Computed values

Task: estimate the GGA-PBEsol result for the (11-20) face of Y$_3$Si$_2$I [P-3m1] (8.3 Å film).
Answer: avg. NN distance r$_{NN}$ 2.804 angstrom, film thickness t from the outermost nuclear positions 6.404 angstrom and shortest interatomic distance 2.673 angstrom

Task: estimate the GGA-PBEsol result for the (010) surface of InGa3P2As2 [Cm] (4.0 Å film).
Answer: avg. NN distance r$_{NN}$ 2.354 angstrom, film thickness t from the outermost nuclear positions 2.769 angstrom and shortest interatomic distance 2.289 angstrom

Task: estimate the r²SCAN result for the (110) face of aluminium antimonide (6.5 Å film).
Answer: avg. NN distance r$_{NN}$ 2.666 angstrom, film thickness t from the outermost nuclear positions 4.870 angstrom and shortest interatomic distance 2.654 angstrom

Q: What does GGA-PBE give for the (001) face of Ti$_2$ZrN$_3$ [Immm] (18.6 Å film)?
A: The avg. NN distance r$_{NN}$ is 2.122 angstrom, the film thickness t from the outermost nuclear positions is 16.98 angstrom and the shortest interatomic distance is 2.020 angstrom.

Task: estimate the GGA-PBE result for the (100) face of ordered PtGe$_{0.5}$Si$_{0.5}$ [Pmma] (5.0 Å film).
Answer: avg. NN distance r$_{NN}$ 2.459 angstrom, film thickness t from the outermost nuclear positions 2.607 angstrom and shortest interatomic distance 2.441 angstrom

Q: What does r²SCAN give for the (001) face of monoclinic gallia (5.6 Å film)?
A: The avg. NN distance r$_{NN}$ is 1.825 angstrom, the film thickness t from the outermost nuclear positions is 4.562 angstrom and the shortest interatomic distance is 1.791 angstrom.

Task: estimate the GGA-PBE result for the (11-20) surface of hexagonal Ag2O [P-3m1] (12.8 Å film).
Answer: avg. NN distance r$_{NN}$ 2.287 angstrom, film thickness t from the outermost nuclear positions 11.14 angstrom and shortest interatomic distance 2.248 angstrom

Q: What does GGA-PBEsol give for the (110) face of titanium(III) nitride (10.4 Å film)?
A: The avg. NN distance r$_{NN}$ is 2.044 angstrom, the film thickness t from the outermost nuclear positions is 8.864 angstrom and the shortest interatomic distance is 1.976 angstrom.

Task: estimate the r²SCAN+D3(BJ) result for a sheet of WSSe [P-3m1] (3 layers).
Answer: avg. NN distance r$_{NN}$ 2.450 angstrom, thickness excluding van der Waals radii 16.01 angstrom and avg. interlayer spacing 6.389 angstrom

Task: estimate the GGA-PBEsol result for the (100) face of Ni$_6$Co [C2/m] (14.9 Å film).
Answer: avg. NN distance r$_{NN}$ 2.412 angstrom, film thickness t from the outermost nuclear positions 13.91 angstrom and shortest interatomic distance 2.353 angstrom

Q: What does GGA-PBE give for the (110) surface of zinc-blende GaSb [F-43m] (8.8 Å film)?
A: The avg. NN distance r$_{NN}$ is 2.677 angstrom, the film thickness t from the outermost nuclear positions is 7.167 angstrom and the shortest interatomic distance is 2.665 angstrom.

Q: What does GGA-PBE give for the (110) face of inverse Heusler RuMn$_2$Si [F-43m] (4.1 Å film)?
A: The avg. NN distance r$_{NN}$ is 2.494 angstrom, the film thickness t from the outermost nuclear positions is 3.191 angstrom and the shortest interatomic distance is 2.449 angstrom.